| formula | system | functional | remark | O 1s BE shift (initial state only) vs. mean O BE of the defect-free film [eV] | defect-induced initial-state shift in the O 1s binding energy of the same atom [eV] |
|---|---|---|---|---|---|
| amorphous indium gallium zinc oxide with an atomic ratio of In:Ga:Zn = 1:3:2 | O atom (bonded to 1 In and 2 Ga; 2.75 Å from the defect) at an O vacancy holding two H (charge 0; as two H on metals; the missing O was bonded to 2 Ga and 1 Zn; nearest metals Ga at 1.7 Å, Zn at 2.0 Å, Ga at 2.0 Å, Ga at 3.1 Å and In at 3.4 Å) | DFT (r2SCAN) | not checked against measurements; a learned potential made the glass; with the core hole its sign may differ | -0.10 | -0.02 |
| amorphous indium gallium zinc oxide with an atomic ratio of In:Ga:Zn = 5:1:6 | O atom (bonded to 2 In and 2 Zn; 3.02 Å from the defect) at an O vacancy (charge +2; the missing O was bonded to 3 In and 1 Zn; nearest metals In at 2.4 Å, In at 2.5 Å, Zn at 2.7 Å, In at 2.9 Å and Zn at 3.1 Å) | DFT (r2SCAN) | not checked against measurements; a learned potential made the glass; without the cell's charged background, about 0.2 eV higher per unit of positive charge; with the core hole its sign may differ | 0.08 | 0.27 |
| low-density non-crystalline InGaZnO4 (mass density 5.24 g/cm³) | O atom (bonded to 1 In, 1 Ga and 1 Zn; 3.02 Å from the defect) at interstitial H (charge +1; as a hydroxyl; nearest metals In at 2.6 Å, In at 2.7 Å, Ga at 3.0 Å, Ga at 3.1 Å and Zn at 3.1 Å) | DFT (r2SCAN) | not checked against measurements; a learned potential made the glass; without the cell's charged background, about 0.2 eV higher per unit of positive charge; with the core hole its sign may differ | 0.15 | 0.20 |
| indium gallium oxide (amorphous, 2 In per 1 Ga) | O atom (bonded to 2 In and 1 Ga; to 3 In without the defect; 2.41 Å from the defect) at an O vacancy holding two H (charge 0; as two H on metals; the missing O was bonded to 4 In; nearest metals In at 2.1 Å, In at 2.2 Å, In at 2.6 Å, In at 2.6 Å and In at 3.5 Å) | DFT (r2SCAN) | not checked against measurements; a learned potential made the glass; with the core hole its sign may differ | -0.04 | 0.22 |
| amorphous indium gallium zinc oxide with an atomic ratio of In:Ga:Zn = 4:2:3 | O atom (bonded to 2 In and 1 Zn; 2.38 Å from the defect) at an O vacancy holding one H (charge -1; as H on metal; the missing O was bonded to 3 In and 1 Zn; nearest metals In at 1.9 Å, In at 2.2 Å, In at 2.2 Å, In at 2.4 Å and Zn at 2.9 Å) | DFT (r2SCAN) | not checked against measurements; a learned potential made the glass; it may ionize in a larger cell; metals trap two of the electrons, and in HSE06 such forms are almost never as stable as charge +1; without the cell's charged background, about 0.2 eV higher per unit of positive charge; with the core hole its sign may differ | -0.14 | 0.41 |
| amorphous indium gallium zinc oxide with an atomic ratio of In:Ga:Zn = 4:1:1 | O atom (bonded to 2 In and 2 Zn; 2.87 Å from the defect) at an O vacancy holding one H (charge -1; as H on metal; the missing O was bonded to 3 In and 1 Zn; nearest metals Ga at 1.7 Å, In at 1.7 Å, In at 2.5 Å, In at 2.9 Å and Zn at 3.2 Å) | DFT (r2SCAN) | not checked against measurements; a learned potential made the glass; metals trap two of the electrons, and in HSE06 such forms are almost never as stable as charge +1; without the cell's charged background, about 0.2 eV higher per unit of positive charge; with the core hole its sign may differ | -0.36 | 0.09 |
| amorphous indium gallium zinc oxide with an atomic ratio of In:Ga:Zn = 10:1:1 | O atom (bonded to 3 In and 1 Ga; 3.04 Å from the defect) at an O vacancy (charge 0; the missing O was bonded to 4 In; nearest metals In at 1.7 Å, In at 2.3 Å, In at 2.6 Å, In at 2.7 Å and Ga at 3.4 Å) | DFT (r2SCAN) | not checked against measurements; a learned potential made the glass; it may ionize in a larger cell; with the core hole its sign may differ | 0.23 | -0.01 |
| amorphous indium gallium zinc oxide with an atomic ratio of In:Ga:Zn = 1:4:1 | O atom (bonded to 3 Ga; 2.75 Å from the defect) at an O vacancy (charge +2; the missing O was bonded to 1 In and 2 Ga; nearest metals Ga at 2.1 Å, Ga at 2.3 Å, Ga at 2.5 Å, In at 2.9 Å and Ga at 2.9 Å) | DFT (r2SCAN) | not checked against measurements; a learned potential made the glass; without the cell's charged background, about 0.2 eV higher per unit of positive charge; with the core hole its sign may differ | 0.29 | 0.34 |
| amorphous In-Ga-Zn oxide (In:Ga:Zn = 1:3:6) | O atom (bonded to 1 In, 1 Ga and 1 Zn; 3.33 Å from the defect) at interstitial H (charge +1; as a hydroxyl; nearest metals Ga at 2.4 Å, Zn at 2.6 Å, Zn at 2.7 Å, Zn at 2.8 Å and Ga at 3.2 Å) | DFT (r2SCAN) | not checked against measurements; a learned potential made the glass; without the cell's charged background, about 0.2 eV higher per unit of positive charge; with the core hole its sign may differ | -0.52 | -0.02 |
| amorphous In-Zn oxide (In:Zn = 5:1) | O atom (bonded to 3 In; 3.50 Å from the defect) at an O vacancy (charge 0; the missing O was bonded to 3 In and 1 Zn; nearest metals In at 1.8 Å, Zn at 2.4 Å, In at 2.6 Å, In at 2.7 Å and In at 3.0 Å) | DFT (r2SCAN) | not checked against measurements; a learned potential made the glass; it may ionize in a larger cell; with the core hole its sign may differ | 0.49 | 0.14 |
| amorphous In-Ga-Zn oxide (In:Ga:Zn = 2:1:1) | O atom (neighbours Ga at 1.84 Å (which has 4 O), In at 2.10 Å (4 O), In at 2.20 Å (5 O); 2.59 Å from the defect) at an O vacancy holding one H (charge -1; as H on metal; the missing O was bonded to 2 In and 2 Zn; nearest metals Zn at 1.5 Å, Zn at 2.1 Å, In at 2.5 Å, In at 2.5 Å and In at 2.9 Å) | DFT (r2SCAN) | not checked against measurements; a learned potential made the glass; it may ionize in a larger cell; metals trap two of the electrons, and in HSE06 such forms are almost never as stable as charge +1; includes a lasting rearrangement of the glass; without the cell's charged background, about 0.2 eV higher per unit of positive charge; with the core hole its sign may differ | 0.48 | 0.48 |
| gallium zinc oxide (amorphous, 1 Ga per 2 Zn) | O atom (bonded to 4 Zn; 2.30 Å from the defect) at an O vacancy (charge +2; the missing O was bonded to 4 Zn; nearest metals Zn at 2.1 Å, Zn at 2.4 Å, Zn at 2.5 Å, Zn at 2.9 Å and Ga at 3.0 Å) | DFT (r2SCAN) | not checked against measurements; a learned potential made the glass; includes a lasting rearrangement of the glass; without the cell's charged background, about 0.2 eV higher per unit of positive charge; with the core hole its sign may differ | 0.09 | -0.03 |
| amorphous indium gallium zinc oxide with an atomic ratio of In:Ga:Zn = 5:1:3 | O atom (bonded to 3 In; 3.19 Å from the defect) at interstitial H (charge -1; as a hydroxyl; nearest metals Zn at 2.4 Å, Ga at 2.5 Å, In at 2.6 Å, In at 2.7 Å and In at 2.8 Å) | DFT (r2SCAN) | not checked against measurements; a learned potential made the glass; metals trap two of the electrons, and in HSE06 such forms are almost never as stable as charge +1; without the cell's charged background, about 0.2 eV higher per unit of positive charge; with the core hole its sign may differ | -0.71 | -0.35 |
| amorphous indium gallium zinc oxide with an atomic ratio of In:Ga:Zn = 1:1:4 | O atom (neighbours Zn at 1.95 Å (which has 4 O), Zn at 1.97 Å (4 O), Zn at 1.99 Å (2 O), Zn at 2.01 Å (3 O); 2.48 Å from the defect) at an O vacancy holding one H (charge -1; as H on metal; the missing O was bonded to 1 In and 3 Zn; nearest metals Zn at 1.6 Å, Zn at 1.8 Å, In at 2.0 Å, Zn at 2.1 Å and Zn at 3.5 Å) | DFT (r2SCAN) | not checked against measurements; a learned potential made the glass; it may ionize in a larger cell; metals trap two of the electrons, and in HSE06 such forms are almost never as stable as charge +1; without the cell's charged background, about 0.2 eV higher per unit of positive charge; with the core hole its sign may differ | 0.04 | 0.45 |
| amorphous indium gallium zinc oxide with an atomic ratio of In:Ga:Zn = 1:2:1 | O atom (bonded to 1 Ga and 3 Zn; 3.64 Å from the defect) at an O vacancy holding two H (charge +2; as one H on metal and a hydroxyl; the missing O was bonded to 1 In, 2 Ga and 1 Zn; nearest metals Zn at 1.8 Å, In at 2.0 Å, Ga at 2.4 Å, Ga at 2.8 Å and Ga at 3.2 Å) | DFT (r2SCAN) | not checked against measurements; a learned potential made the glass; includes a lasting rearrangement of the glass; without the cell's charged background, about 0.2 eV higher per unit of positive charge; with the core hole its sign may differ | 0.59 | 0.12 |
| amorphous Ga2O3 | O atom (bonded to 3 Ga; 2.82 Å from the defect) at an O vacancy (charge +2; the missing O was bonded to 3 Ga; nearest metals Ga at 2.3 Å, Ga at 2.4 Å, Ga at 2.7 Å, Ga at 3.0 Å and Ga at 3.3 Å) | DFT (r2SCAN) | not checked against measurements; a learned potential made the glass; without the cell's charged background, about 0.2 eV higher per unit of positive charge; with the core hole its sign may differ | 0.55 | 0.71 |
| amorphous indium gallium zinc oxide with an atomic ratio of In:Ga:Zn = 2:2:1 | O atom (bonded to 2 In and 1 Ga; 2.94 Å from the defect) at interstitial H (charge -1; as H on metal; nearest metals Ga at 1.5 Å, Ga at 2.5 Å, In at 2.6 Å, In at 3.0 Å and In at 3.1 Å) | DFT (r2SCAN) | not checked against measurements; a learned potential made the glass; usually not the lowest form at this charge; includes a lasting rearrangement of the glass; without the cell's charged background, about 0.2 eV higher per unit of positive charge; with the core hole its sign may differ | -0.18 | -0.01 |
| indium gallium oxide (amorphous, 1 In per 5 Ga) | O atom (bonded to 1 In and 2 Ga; 3.54 Å from the defect) at interstitial H (charge +1; as a hydroxyl; nearest metals Ga at 2.4 Å, Ga at 2.5 Å, In at 2.7 Å, Ga at 2.8 Å and Ga at 3.0 Å) | DFT (r2SCAN) | not checked against measurements; a learned potential made the glass; without the cell's charged background, about 0.2 eV higher per unit of positive charge; with the core hole its sign may differ | 0.26 | 0.25 |
| amorphous indium gallium zinc oxide with an atomic ratio of In:Ga:Zn = 3:1:2 | O atom (bonded to 2 In and 1 Ga; 3.94 Å from the defect) at an O vacancy (charge +2; the missing O was bonded to 3 In and 1 Zn; nearest metals Zn at 1.9 Å, In at 1.9 Å, In at 2.6 Å, In at 2.9 Å and In at 3.0 Å) | DFT (r2SCAN) | not checked against measurements; a learned potential made the glass; without the cell's charged background, about 0.2 eV higher per unit of positive charge; with the core hole its sign may differ | 0.10 | 0.08 |
| indium zinc oxide (amorphous, 2 In per 1 Zn) | O atom (bonded to 3 In; 3.10 Å from the defect) at interstitial H (charge -1; as H on metal; nearest metals In at 1.9 Å, In at 2.1 Å, In at 3.6 Å, In at 3.7 Å and In at 3.8 Å) | DFT (r2SCAN) | not checked against measurements; a learned potential made the glass; usually not the lowest form at this charge; without the cell's charged background, about 0.2 eV higher per unit of positive charge; with the core hole its sign may differ | -0.27 | -0.07 |